Simulation summary

In2N7Sc3Y2 (R3m, rhombohedral), Sc-site Zr (site 3 of 3), 1 in 9 by DFT-HSE06 → calculated widest band gap in the vicinity of the Fermi level 1.395 eV, calculated electronic gap between occupied and empty levels 0.000 eV
Ge2NiSr (11-20) (R-3m, rhombohedral), 4.0 Å film by r²SCAN+rVV10 → calculated bandgap 0.00 eV
Co3MnNiPt4 (Imm2, orthorhombic) by DFT-HSE06 → calculated bandgap 0.00 eV
Pd6CuZn2 (Fmmm) by DFT-r2SCAN → unit cell dimension a 4.047 angstrom, lattice parameter b 10.34 angstrom, lattice constant c 12.13 angstrom, density 10.90 g/cm³, mean nearest-neighbor separation 2.576 angstrom, minimum distance between any two atoms 2.563 angstrom
BrF2Na (P6_3/mmc, hexagonal), Br-site I, 1 in 8 by DFT-PBEsol → substitution energy -0.30 eV
CaO6Pb2Pt (Cmmm, orthorhombic), neutral Pb vacancy, 30-atom cell by vdW-DF2 → D(E) averaged from about 0.4 eV below to about 0.4 eV above EF 0.574 states/eV per atom
CaO2Sr (110) (P4/mmm, tetragonal), 7.4 Å film by DFT (LDA) → IP 3.48 eV
CdAs2 (Pna21) by HISS → calculated minimum direct band gap 1.887 eV
MgMn6P4 (P-6m2, hexagonal) by DFT-r2SCAN → unit cell dimension a 6.948 angstrom, lattice constant c 3.372 angstrom
Cd4Hg3S6Se (P1, triclinic), S-site Sb (site 6 of 6), 1 in 12 by DFT-r2SCAN → unit cell dimension a 4.173 angstrom, lattice parameter b 9.564 angstrom, lattice constant c 10.40 angstrom, average bond length at the dopant site (4 nearest neighbors) 2.736 angstrom, relative change in volume per atom 2.127 %
CdSeTe7Zn7 (P1, triclinic), neutral Zn vacancy (site 1 of 7), 32-atom cell, from the pure elements by DFT-PBEsol → E_f 2.15 eV
Co4Fe (110) (I4/m, tetragonal), 13.2 Å film by DFT-r2SCAN → D(E) averaged from about 0.2 eV below to about 0.2 eV above EF 0.790 states/eV per atom, spin polarisation in the vicinity of the Fermi level -66.52 %, largest on-site spin moment 2.994 μB
CMn3Si (I4/mcm, tetragonal) by DFT-r2SCAN (remark: doubtful) → E_f -0.17 eV/atom
BeHg2Te3 (100) (Cmc2_1, orthorhombic), 13.1 Å film by DFT-r2SCAN → calculated bandgap 1.40 eV
LaZn4 (Cmcm, orthorhombic) by BEEF-vdW → D(E) averaged from about 0.4 eV below to about 0.4 eV above EF 0.645 states/eV per atom
O7Si2V2 (Fd-3m, cubic), O-site S (next to 4 V), 1 in 28 by r²SCAN+rVV10 → total magnetic moment per cell 16 μB, largest on-site spin moment 1.577 μB
V3S4 (P63/m), Cl substituting for S (4-fold site), 1 in 16 by DFT-PBEsol → D(E) averaged from about 0.4 eV below to about 0.4 eV above EF 0.537 states/eV per atom
molybdenum iron boride (P4/mbm, tetragonal), Fe-site Zn, 1 in 6 by PBEsol+DMFT → maximum PM-phase persistent d-shell moment 1.493 μB, maximum equal-time d-shell moment 2.149 μB
VCr3 (P4/mmm), Mo substituting for V, 1 in 8 by DFT-PBEsol → D(E) averaged from about 0.4 eV below to about 0.4 eV above EF 0.614 states/eV per atom
PbSr5Te6 (P-31m, trigonal) by DFT-HSE06 → E_f -1.64 eV/atom
Cs2PbCl2At2 (I4/mmm) by DFT-PBEsol → elastic constant C13 4.39 GPa, elastic constant C33 24.17 GPa, elastic constant C44 1.24 GPa, VRH Poisson's ratio 0.345
CuGeTi (010) (Pnma, orthorhombic), 3.8 Å film by DFT-HSE06 → work function Φ 4.16 eV
Ge2O5Sr (C2/c, monoclinic), Ge-site Ga (6-fold site), 1 in 8 by DFT-PBEsol → substitution energy 1.37 eV
As2BaO8Pt (C2/m, monoclinic), As-site Bi, 1 in 6 by SOGGA (remark: doubtful: it includes the strain energy of another functional's geometry) → substitution energy 2.71 eV
CaPd9Zr2 (P4/mmm, tetragonal), neutral Zr vacancy, 24-atom cell by DFT-r2SCAN → D(E) averaged from about 0.4 eV below to about 0.4 eV above EF 0.662 states/eV per atom
B4Ir4La (001) (P4_2/n, tetragonal), 4.0 Å film by rev-vdW-DF2 → D(E) averaged from about 0.2 eV below to about 0.2 eV above EF 0.414 states/eV per atom
pseudobrookite-type dialuminium titanium pentaoxide, Al-site Fe, 1 in 12 by r²SCAN+rVV10 → total magnetic moment per cell 5 μB, largest on-site spin moment 3.956 μB
D019 Co3Pt (0001), 8.2 Å film by DFT-PBEsol → largest on-site spin moment 1.851 μB
Al5As5In2P2 (R3m, rhombohedral), As-site Si (site 1 of 5), 1 in 20 by DFT-HSE06 → calculated widest band gap in the vicinity of the Fermi level 1.574 eV, calculated electronic gap between occupied and empty levels 0.000 eV
Hg2SnSiAs4 (I-4), (100) surface, 6.0 Å film by DFT-HSE06 → calculated bandgap 1.54 eV
AsHSr (R3m, rhombohedral), neutral H vacancy, 48-atom cell by MGGAC (remark: doubtful: the moment doesn't fit the electron count, so bands are partly filled on this k-mesh) → total magnetic moment per cell 0.512 μB, largest on-site spin moment 0.164 μB
InRh2Ta2, (001) surface slab, about 8 Å thick (on the ordered crystal's own axes), with V for the outermost Ta by DFT-r2SCAN → work function Φ 3.86 eV